Relaxed structures from a DFT study of one Ca atom on free-standing monolayer GaS with one S vacancy in the upper face

They can include metastable forms and reference structures, such as a clean host or a free molecule. Learned potentials proposed many of the starting structures, and made any amorphous part.

A slab (CaGa32S31), relaxed in r2SCAN+rVV10:
64
Lattice="14.3082 0 0 -7.1541 12.3913 0 0 0 19" pbc="T T F"
S 7.079 12.348 6.621
S 10.673 0.01 6.701
S -1.79 3.173 6.688
S 5.34 9.237 6.694
S -5.3 9.252 6.678
S 7.103 0.011 6.846
S 8.912 3.099 6.808
S 3.559 6.146 6.843
S -3.566 6.201 6.78
S 0.015 6.205 6.804
S 7.139 6.168 6.806
S -1.775 9.303 6.803
S 1.782 9.292 6.779
S 1.75 3.046 6.888
S 5.318 3.072 6.85
S -3.643 12.386 6.886
Ga 12.49 1.077 7.714
Ga 7.177 10.272 7.702
Ga 8.934 1.023 7.844
Ga 10.739 4.129 7.827
Ga 5.351 7.225 7.841
Ga 8.946 7.236 7.824
Ga 3.597 10.338 7.758
Ga 1.622 0.937 7.916
Ga -0.033 4.14 7.895
Ga 7.115 4.108 7.891
Ga -1.777 7.236 7.864
Ga 1.79 7.236 7.88
Ga -3.588 10.294 7.89
Ga 0.006 10.324 7.88
Ga 5.303 1.019 7.951
Ga 3.533 4.086 7.951
Ga 12.851 1.286 10.121
Ga 7.532 10.484 10.108
Ga 3.651 10.37 10.191
Ga 1.075 0.619 10.296
Ga 8.929 1.077 10.288
Ga 7.098 4.097 10.329
Ga 0.024 4.171 10.348
Ga 10.722 4.161 10.265
Ga -1.759 7.247 10.305
Ga 5.396 7.195 10.285
Ga 8.963 7.206 10.262
Ga 1.828 7.266 10.318
Ga -3.536 10.328 10.344
Ga 0.048 10.344 10.318
Ga 5.247 1.003 10.39
Ga 3.491 4.049 10.391
S 10.93 0.08 11.234
S 5.534 9.423 11.229
S 7.173 0.013 11.393
S 1.692 2.985 11.372
S 8.942 3.113 11.374
S -1.83 3.201 11.389
S -3.564 6.206 11.356
S 3.598 6.212 11.394
S 7.166 6.187 11.371
S 0.038 6.254 11.4
S -5.304 9.208 11.384
S -1.725 9.302 11.399
S 1.904 9.364 11.36
S -3.734 12.367 11.37
S 5.328 3.078 11.451
Ca 6.149 11.803 12.379

A slab (CaGa32S31), relaxed in r2SCAN+rVV10:
64
Lattice="14.3082 0 0 -7.1541 12.3913 0 0 0 19" pbc="T T F"
S -5.252 9.182 6.57
S 5.244 9.182 6.568
S 7.153 12.334 6.61
S -3.545 6.144 6.834
S 3.54 6.145 6.835
S 7.151 6.139 6.827
S -0.003 6.2 6.839
S -1.778 9.303 6.834
S 1.772 9.303 6.835
S 3.547 0.006 6.853
S 7.151 0.023 6.935
S 10.757 0.005 6.856
S -1.764 3.078 6.875
S 1.758 3.079 6.873
S 5.347 3.063 6.886
S 8.955 3.063 6.884
Ga 7.15 10.139 7.488
Ga 5.344 7.223 7.822
Ga 8.96 7.221 7.821
Ga -3.627 10.297 7.833
Ga 3.62 10.296 7.836
Ga 1.672 0.962 7.889
Ga 12.633 0.96 7.889
Ga 3.546 4.098 7.94
Ga 7.152 4.087 7.932
Ga 10.756 4.097 7.94
Ga -1.785 7.234 7.903
Ga 1.78 7.234 7.903
Ga -0.003 10.321 7.935
Ga 5.311 1.009 7.972
Ga 8.992 1.01 7.973
Ga -0.003 4.147 7.956
Ga 7.145 10.522 9.842
Ga 1.294 1.069 10.335
Ga 13.017 1.057 10.334
Ga 5.386 7.219 10.272
Ga 8.918 7.215 10.271
Ga -1.804 7.289 10.342
Ga 1.798 7.289 10.342
Ga -3.664 10.363 10.286
Ga 3.657 10.362 10.289
Ga 5.253 1.034 10.42
Ga 9.052 1.034 10.42
Ga 3.547 4.139 10.372
Ga 7.152 4.07 10.368
Ga 10.757 4.137 10.373
Ga -0.003 4.233 10.403
Ga -0.003 10.362 10.363
S 5.456 9.31 11.313
S 8.847 9.309 11.307
S 3.272 0.018 11.374
S 7.152 0.028 11.439
S 11.028 0.018 11.373
S -1.768 3.156 11.445
S 1.764 3.162 11.448
S -3.598 6.242 11.396
S 3.594 6.244 11.395
S 7.152 6.178 11.369
S -0.003 6.316 11.448
S -1.85 9.373 11.395
S 1.842 9.372 11.396
S 5.334 3.099 11.47
S 8.969 3.099 11.471
Ca 7.167 11.266 12.432

A slab (CaGa32S31), relaxed in r2SCAN+rVV10:
64
Lattice="14.3082 0 0 -7.1541 12.3913 0 0 0 19" pbc="T T F"
S -3.413 12.325 6.525
S -6.985 12.36 6.497
S 1.823 3.209 6.612
S -1.768 3.07 6.74
S 8.955 9.239 6.746
S 5.404 3.11 6.773
S -0.009 6.18 6.793
S 7.146 6.203 6.843
S 3.605 6.256 6.792
S -1.776 9.247 6.774
S 5.326 9.329 6.816
S 0.072 12.377 6.846
S 8.962 3.058 6.878
S 10.726 6.129 6.867
S 1.791 9.294 6.857
S 3.617 12.386 6.877
Ga 1.993 1.074 7.564
Ga 12.729 0.96 7.711
Ga 7.192 10.39 7.749
Ga 5.361 1.009 7.79
Ga 0.023 4.083 7.816
Ga 3.588 4.158 7.792
Ga -3.57 10.346 7.759
Ga 10.789 4.048 7.909
Ga 7.164 4.128 7.896
Ga -1.786 7.204 7.881
Ga 1.776 7.204 7.872
Ga 8.948 7.224 7.896
Ga 5.37 7.283 7.897
Ga -0.025 10.301 7.889
Ga 8.987 1.005 7.972
Ga 3.564 10.339 7.959
Ga 13.668 0.725 9.905
Ga 1.754 1.198 9.977
Ga 5.217 1.023 10.225
Ga 3.605 4.186 10.232
Ga -3.7 10.373 10.204
Ga 6.906 10.593 10.2
Ga 0.003 4.033 10.276
Ga 7.153 4.133 10.331
Ga -1.847 7.191 10.312
Ga 1.706 7.15 10.305
Ga 5.34 7.266 10.346
Ga 8.889 7.264 10.332
Ga -0.128 10.288 10.322
Ga 8.836 0.988 10.415
Ga 10.776 3.96 10.356
Ga 3.405 10.307 10.41
S 3.368 0.049 11.247
S 12.638 2.689 11.277
S 1.864 3.127 11.29
S 5.338 3.089 11.327
S -1.953 9.283 11.348
S 8.762 9.439 11.263
S 8.924 3.074 11.445
S -0.08 6.097 11.376
S 10.698 6.115 11.369
S 3.554 6.217 11.384
S 7.12 6.212 11.416
S 1.625 9.175 11.402
S 5.297 9.374 11.442
S -0.202 12.376 11.358
S 3.124 12.17 11.729
Ca 12.704 0.074 12.503

A slab (CaGa32S31), relaxed in r2SCAN+rVV10:
64
Lattice="14.3082 0 0 -7.1541 12.3913 0 0 0 19" pbc="T T F"
Ca 5.332 11.428 6.401
S 1.801 3.193 7.744
S -3.491 12.367 7.717
S 8.938 9.253 7.846
S 5.391 3.106 7.866
S 8.972 3.065 7.931
S 10.729 6.134 7.941
S -0.017 6.197 7.885
S 3.577 6.242 7.861
S 7.159 6.192 7.895
S -1.8 9.282 7.883
S 1.786 9.32 7.925
S -7.038 12.355 7.864
S 0.039 12.39 7.903
S 12.555 3.017 7.978
S 5.326 9.304 7.966
S 10.783 0.008 8.158
Ga 5.356 1.019 8.925
Ga 2.042 1.174 8.911
Ga 3.576 4.15 8.903
Ga -3.598 10.354 8.911
Ga 0.045 4.129 8.991
Ga 7.172 4.119 8.975
Ga 5.367 7.146 9.006
Ga -1.799 7.222 8.982
Ga 1.76 7.226 8.972
Ga 8.957 7.224 8.992
Ga -0.039 10.326 8.995
Ga 8.846 1.077 9.123
Ga 10.766 4.075 9.053
Ga 7.246 10.28 9.132
Ga 12.727 1.036 9.245
Ga 3.504 10.261 9.193
Ga 1.59 1.215 11.33
Ga 3.583 4.172 11.344
Ga 5.255 1.028 11.372
Ga -0.004 4.112 11.448
Ga 7.189 4.114 11.413
Ga -1.849 7.235 11.414
Ga 1.725 7.229 11.415
Ga 5.342 7.253 11.445
Ga 8.898 7.285 11.436
Ga -0.102 10.329 11.436
Ga -3.726 10.398 11.36
Ga 13.49 0.677 11.533
Ga 10.815 3.994 11.495
Ga 8.953 0.965 11.565
Ga 3.477 10.343 11.638
Ga 6.849 10.603 11.593
S 3.393 0.074 12.39
S 5.354 3.109 12.411
S 3.546 6.214 12.444
S -1.938 9.325 12.436
S 8.79 9.407 12.435
S -1.67 2.907 12.469
S 8.943 3.082 12.533
S 1.862 3.213 12.485
S -0.06 6.205 12.476
S 7.133 6.191 12.471
S 10.7 6.163 12.462
S 1.639 9.252 12.534
S -0.13 12.39 12.486
S 5.261 9.225 12.599
S 3.545 12.368 12.576

A slab (CaGa32S31), relaxed in r2SCAN+rVV10:
64
Lattice="14.3082 0 0 -7.1541 12.3913 0 0 0 19" pbc="T T F"
Ca 7.15 10.335 6.405
S 1.812 3.128 7.849
S 12.492 3.128 7.849
S -0.001 0.071 7.948
S 5.372 3.108 7.923
S 8.933 3.108 7.923
S -0.002 6.181 7.942
S -1.806 9.27 7.947
S 1.802 9.27 7.948
S -3.532 12.352 7.859
S -0.001 12.364 7.9
S 3.53 12.351 7.859
S 3.613 6.225 7.975
S 7.152 6.236 7.978
S 10.692 6.225 7.974
S 5.419 9.358 8.186
S 8.885 9.358 8.183
Ga 5.379 1.025 8.974
Ga 8.927 1.025 8.973
Ga 1.934 1.104 9.045
Ga 12.371 1.104 9.046
Ga -0.002 4.084 8.975
Ga 3.565 4.125 9.008
Ga 7.153 4.13 9.018
Ga 10.74 4.125 9.008
Ga -1.785 7.208 9.041
Ga 1.781 7.208 9.042
Ga -0.002 10.304 9.007
Ga -3.481 10.394 9.124
Ga 3.476 10.394 9.125
Ga 5.376 7.173 9.163
Ga 8.929 7.174 9.161
Ga 7.153 10.536 9.485
Ga 5.384 1.009 11.416
Ga 8.92 1.009 11.415
Ga -0.002 3.969 11.418
Ga 1.815 0.727 11.504
Ga 12.49 0.726 11.504
Ga 3.539 4.056 11.453
Ga 10.766 4.055 11.453
Ga 7.152 4.17 11.458
Ga -1.778 7.157 11.477
Ga 1.774 7.157 11.478
Ga -0.002 10.274 11.451
Ga 5.373 7.32 11.604
Ga 8.931 7.321 11.603
Ga -3.569 10.289 11.579
Ga 3.565 10.289 11.58
Ga 7.152 11.438 11.734
S 1.771 2.917 12.469
S 12.534 2.917 12.469
S 5.377 3.078 12.482
S 8.928 3.079 12.481
S -0.002 6.056 12.492
S 3.562 6.135 12.533
S 10.743 6.135 12.532
S -1.748 9.216 12.545
S 1.744 9.216 12.545
S -0.002 12.357 12.477
S 7.153 6.2 12.595
S -5.395 9.388 12.566
S 5.392 9.388 12.566
S -3.436 12.369 12.59
S 3.432 12.369 12.591

A slab (CaGa32S31), relaxed in r2SCAN+rVV10:
64
Lattice="14.3082 0 0 -7.1541 12.3913 0 0 0 19" pbc="T T F"
Ca 5.287 11.329 6.352
S -1.778 3.131 7.914
S 5.294 9.22 7.915
S -5.321 9.272 7.891
S 3.487 12.379 7.949
S 7.101 0.015 8.007
S 5.325 3.077 8.007
S 8.925 3.1 7.973
S 3.56 6.146 8.003
S -3.561 6.196 7.959
S 0.017 6.191 7.983
S 7.148 6.178 7.969
S -1.785 9.311 7.982
S 1.785 9.296 7.979
S 7.064 12.328 7.956
S 3.51 0.002 8.075
S 1.757 3.04 8.084
Ga 10.75 4.132 9.033
Ga -1.771 7.238 9.05
Ga 8.959 7.237 9.024
Ga 5.308 1.032 9.135
Ga 8.837 1.081 9.098
Ga -0.023 4.137 9.122
Ga 3.548 4.089 9.14
Ga 7.119 4.11 9.061
Ga 5.353 7.121 9.087
Ga 1.785 7.218 9.076
Ga 7.209 10.188 9.131
Ga -3.589 10.302 9.11
Ga -0.014 10.331 9.077
Ga 3.531 10.296 9.112
Ga 1.73 0.997 9.246
Ga 12.459 1.133 9.158
Ga 9.022 1.04 11.539
Ga 7.114 4.108 11.5
Ga 10.755 4.146 11.472
Ga 8.97 7.234 11.462
Ga -1.746 7.257 11.489
Ga 1.835 7.272 11.514
Ga 5.412 7.305 11.528
Ga 0.052 10.354 11.514
Ga 3.708 10.405 11.545
Ga 1.018 0.563 11.56
Ga 5.259 1.009 11.578
Ga 12.875 1.188 11.614
Ga 3.501 4.075 11.582
Ga 0.03 4.16 11.578
Ga -3.555 10.336 11.566
Ga 7.459 10.531 11.581
S 10.909 0.087 12.523
S 8.95 3.122 12.538
S -3.551 6.21 12.516
S 7.176 6.194 12.528
S 5.53 9.41 12.519
S 7.184 0.023 12.562
S 1.728 3.022 12.57
S 5.348 3.093 12.611
S -1.817 3.234 12.648
S 3.617 6.235 12.561
S 0.044 6.269 12.579
S -5.27 9.193 12.639
S -1.718 9.308 12.574
S 1.889 9.36 12.551
S -3.714 12.384 12.555

A slab (CaGa32S31), relaxed in r2SCAN+rVV10:
64
Lattice="14.3082 0 0 -7.1541 12.3913 0 0 0 19" pbc="T T F"
S -3.411 12.295 7.011
S 3.406 12.294 7.009
S 5.372 3.117 7.222
S 8.932 3.117 7.222
S -0.002 6.281 7.153
S -1.787 9.276 7.242
S 1.782 9.275 7.241
S -0.002 12.378 7.216
S -0.002 0.139 7.307
S -1.79 3.146 7.308
S 1.785 3.147 7.307
S -3.606 6.249 7.255
S 3.602 6.248 7.254
S 7.152 6.249 7.274
S -5.387 9.364 7.315
S 5.382 9.364 7.316
Ga 2.156 0.934 8.234
Ga 12.146 0.931 8.236
Ga 5.372 1.028 8.259
Ga 8.932 1.027 8.258
Ga 3.608 4.18 8.311
Ga 7.152 4.165 8.31
Ga 10.696 4.18 8.311
Ga -0.002 4.336 8.285
Ga -1.797 7.233 8.32
Ga 1.792 7.233 8.32
Ga -3.544 10.34 8.331
Ga -0.002 10.314 8.304
Ga 3.539 10.34 8.33
Ga 5.376 7.289 8.371
Ga 8.928 7.29 8.371
Ga 7.152 10.467 8.405
Ca -0.004 1.814 9.63
Ga 5.369 1.032 10.709
Ga 8.937 1.032 10.709
Ga 3.581 4.111 10.732
Ga 10.723 4.112 10.732
Ga -0.002 10.306 10.737
Ga 1.958 0.432 10.834
Ga 12.35 0.428 10.841
Ga 7.152 4.172 10.75
Ga -0.002 4.303 10.827
Ga -1.796 7.201 10.769
Ga 1.791 7.201 10.769
Ga 5.385 7.328 10.811
Ga 8.919 7.329 10.811
Ga -3.537 10.28 10.804
Ga 3.533 10.279 10.804
Ga 7.157 10.998 10.788
S 1.75 2.936 11.609
S 12.554 2.938 11.609
S 7.153 0 11.759
S 5.37 3.091 11.799
S 8.934 3.09 11.799
S 3.576 6.184 11.83
S 10.727 6.186 11.83
S -1.754 9.245 11.839
S 1.75 9.244 11.839
S -5.406 9.417 11.823
S 5.402 9.417 11.822
S -0.002 6.24 11.945
S 7.152 6.226 11.855
S -3.347 12.305 11.989
S 3.343 12.303 11.991

A slab (CaGa32S31), relaxed in r2SCAN+rVV10:
64
Lattice="14.3082 0 0 -7.1541 12.3913 0 0 0 19" pbc="T T F"
S -6.874 12.224 7.025
S -5.267 9.182 7.087
S -3.438 12.363 7.097
S 1.763 3.161 7.174
S 3.547 6.208 7.226
S 5.295 9.276 7.164
S 7.195 -0.001 7.276
S 5.37 3.102 7.263
S -3.555 6.161 7.274
S -0.027 6.186 7.287
S 7.153 6.186 7.26
S -1.764 9.28 7.279
S 1.78 9.317 7.282
S 8.974 3.081 7.436
S 10.804 0.044 7.55
S 12.515 3.007 7.565
Ga 1.983 1.067 8.211
Ga 7.221 10.126 8.2
Ga -3.596 10.335 8.245
Ga 12.976 0.757 8.253
Ga 5.368 1.025 8.32
Ga 3.549 4.146 8.298
Ga 1.771 7.237 8.332
Ga 5.336 7.24 8.293
Ga 8.951 7.23 8.315
Ga 0.055 4.146 8.427
Ga 7.12 4.149 8.372
Ga -1.787 7.229 8.371
Ga 0.001 10.324 8.369
Ga 3.59 10.266 8.417
Ga 8.844 1.001 8.488
Ga 10.705 4.237 8.491
Ca 11.294 1.754 10.137
Ga 13.875 0.243 10.582
Ga 6.952 10.268 10.648
Ga 1.726 1.237 10.664
Ga 3.546 4.181 10.74
Ga 5.305 7.227 10.736
Ga -3.717 10.407 10.692
Ga 5.23 1.049 10.764
Ga 7.128 4.145 10.796
Ga -1.833 7.295 10.812
Ga 1.737 7.26 10.774
Ga 8.86 7.34 10.759
Ga -0.076 10.333 10.81
Ga -0.024 4.201 10.861
Ga 3.509 10.311 10.852
Ga 8.719 0.899 10.997
Ga 10.731 4.402 11.001
S 3.41 0.061 11.787
S 5.32 3.118 11.827
S 3.532 6.222 11.831
S 7.115 6.226 11.822
S -1.924 9.375 11.811
S 8.807 9.407 11.786
S 8.929 3.107 11.875
S 1.809 3.19 11.875
S -0.04 6.289 11.89
S 5.3 9.228 11.864
S 1.693 9.286 11.888
S 3.434 12.321 11.944
S -1.806 3.274 11.957
S -3.669 6.419 11.975
S -0.229 12.362 11.973

A slab (CaGa32S31), relaxed in r2SCAN+rVV10:
64
Lattice="14.3082 0 0 -7.1541 12.3913 0 0 0 19" pbc="T T F"
S 14.273 0.019 6.333
S 8.913 3.114 6.309
S 0.011 6.238 6.324
S -3.598 6.254 6.33
S -5.353 9.288 6.348
S 1.757 9.261 6.324
S -3.566 12.381 6.348
S -0.061 12.379 6.33
S -1.794 3.139 6.431
S 1.794 3.104 6.351
S 5.354 3.098 6.395
S 3.577 6.195 6.428
S 7.148 6.205 6.395
S -1.787 9.292 6.375
S 5.363 9.285 6.351
S 3.539 12.374 6.431
Ga 1.741 0.992 7.329
Ga 8.901 1.019 7.34
Ga 10.722 4.173 7.34
Ga 7.165 10.386 7.334
Ga 5.347 1.021 7.444
Ga 7.161 4.126 7.435
Ga -0.011 4.178 7.374
Ga -1.785 7.22 7.422
Ga 8.943 7.25 7.444
Ga -3.577 10.325 7.427
Ga 0.008 10.326 7.422
Ga 3.53 10.31 7.374
Ga 3.557 4.112 7.461
Ga 1.766 7.24 7.452
Ga 5.371 7.254 7.461
Ca 12.497 1.045 8.184
Ga 1.689 0.904 9.792
Ga 8.895 1.064 9.774
Ga 0.076 4.165 9.809
Ga 10.681 4.155 9.774
Ga 3.584 10.241 9.809
Ga 7.215 10.486 9.796
Ga 5.351 1.021 9.887
Ga 3.569 4.09 9.902
Ga 7.147 4.135 9.881
Ga -1.772 7.205 9.87
Ga 1.78 7.232 9.898
Ga 8.944 7.247 9.887
Ga 5.396 7.255 9.902
Ga -3.562 10.316 9.865
Ga 0.028 10.322 9.87
S 10.936 0.066 10.494
S 12.564 2.885 10.493
S 1.739 2.987 10.933
S 8.966 3.084 10.942
S -5.384 9.348 10.939
S -1.772 9.283 10.935
S 5.435 9.391 10.933
S -3.632 12.379 10.94
S 5.371 3.084 10.975
S -3.564 6.175 10.956
S 0.004 6.176 10.984
S 3.583 6.192 10.956
S 7.168 6.197 10.975
S 1.806 9.299 10.984
S 0.025 12.389 10.956
Ga 13.55 0.423 11.614
Ga 11.416 1.673 12.691

A slab (CaGa32S31), relaxed in r2SCAN+rVV10:
64
Lattice="14.3082 0 0 -7.1541 12.3913 0 0 0 19" pbc="T T F"
S 8.844 3.137 6.339
S 3.526 0.004 6.403
S 7.041 0.003 6.36
S 14.212 0.036 6.363
S 1.736 3.1 6.393
S 5.291 3.121 6.433
S -0.04 6.248 6.361
S 7.089 6.225 6.445
S 10.648 6.285 6.363
S -1.835 9.302 6.406
S 1.707 9.27 6.359
S 5.316 9.302 6.401
S 8.889 9.314 6.407
S 12.443 3.167 6.481
S 3.523 6.203 6.492
S 3.478 12.389 6.48
Ga 1.673 0.996 7.4
Ga 8.84 1.045 7.38
Ga -0.06 4.188 7.403
Ga 10.641 4.205 7.378
Ga 3.476 10.319 7.411
Ga 7.103 10.422 7.395
Ga 5.296 1.04 7.468
Ga 3.489 4.112 7.51
Ga 7.098 4.144 7.481
Ga -1.839 7.231 7.456
Ga 1.708 7.254 7.497
Ga 5.317 7.273 7.519
Ga 8.884 7.271 7.49
Ga -3.623 10.332 7.463
Ga -0.041 10.342 7.453
Ca 12.441 1.066 8.217
Ga 8.821 1.113 9.815
Ga 0.019 4.171 9.837
Ga 10.57 4.202 9.81
Ga 3.549 10.236 9.843
Ga 1.524 0.758 9.853
Ga 5.323 1.044 9.902
Ga 7.086 4.156 9.93
Ga -1.818 7.207 9.906
Ga 1.726 7.241 9.943
Ga 8.89 7.267 9.932
Ga -3.582 10.298 9.895
Ga -0.008 10.338 9.902
Ga 7.204 10.542 9.878
Ga 3.51 4.083 9.955
Ga 5.349 7.29 9.958
S 10.842 0.078 10.486
S 12.461 2.963 10.482
S -3.64 12.379 10.92
S 7.128 0.014 10.988
S 1.656 2.927 10.956
S 5.312 3.091 11.023
S 8.888 3.116 10.997
S -0.045 6.173 11.026
S 3.528 6.197 10.996
S 7.114 6.221 11.024
S 10.687 6.207 10.999
S -1.796 9.283 10.974
S 1.765 9.31 11.024
S 5.404 9.43 10.986
S 8.896 9.362 10.99
Ga 12.633 0.954 11.909
Ga 0.985 0.644 12.661

A slab (CaGa32S31), relaxed in r2SCAN+rVV10:
64
Lattice="14.3082 0 0 -7.1541 12.3913 0 0 0 19" pbc="T T F"
Ca 12.366 0.984 6.387
S 0.422 0.037 6.848
S 1.859 3.343 7.098
S -1.84 3.457 7.199
S -3.361 12.365 7.292
S 0.044 6.386 7.401
S 7.271 0.035 7.505
S 5.385 3.146 7.455
S 8.894 3.099 7.486
S -3.656 6.345 7.464
S 3.634 6.374 7.537
S -5.397 9.354 7.524
S -1.745 9.369 7.544
S 7.127 6.303 7.573
S 5.367 9.49 7.621
S 1.897 9.473 7.661
Ga 1.988 1.231 8.129
Ga 0.045 4.22 8.275
Ga 3.552 4.215 8.431
Ga 10.692 4.236 8.442
Ga 7.23 10.723 8.422
S 10.925 0.248 8.513
Ga 5.414 1.047 8.509
Ga -1.794 7.275 8.525
Ga -3.592 10.394 8.539
Ga 7.123 4.197 8.566
Ga 1.793 7.333 8.589
Ga 8.921 7.338 8.642
Ga 5.392 7.386 8.676
Ga 0.021 10.407 8.661
Ga 8.795 1.166 8.797
Ga 3.66 10.304 8.946
Ga 7.081 11.989 10.491
Ga 1.81 1.032 10.559
Ga 12.189 0.733 10.668
Ga -0.053 4.03 10.704
Ga 3.465 4.075 10.863
Ga 10.635 4.104 10.871
Ga 5.311 0.996 10.955
Ga 7.094 4.118 11.004
Ga -1.838 7.183 10.954
Ga 1.694 7.183 11.018
Ga -3.685 10.324 10.996
Ga 5.301 7.217 11.133
Ga 8.911 7.181 11.076
Ga -0.067 10.332 11.099
Ga 8.738 1.04 11.216
Ga 3.511 10.191 11.375
S 12.433 2.875 11.613
S 1.67 2.984 11.828
S 3.453 0.047 11.923
Ga 7.018 10.188 11.934
S 5.262 3.082 11.98
S -0.09 6.029 11.954
S 3.479 6.09 12.029
S 10.727 6.1 12.043
S -1.878 9.25 12.045
S 8.891 3.158 12.129
S 7.106 6.151 12.126
S 1.619 9.182 12.235
S -0.175 12.366 12.236
S 3.425 12.373 12.188
S -5.275 9.143 12.314
S 5.145 9.033 12.613
